Calculated properties

Ni3AgAu2In6 [R-3], +4.5% biaxial strain in the (0001) plane
functional: DFT-PBEsol
volume per atom: 20.5 A^3/atom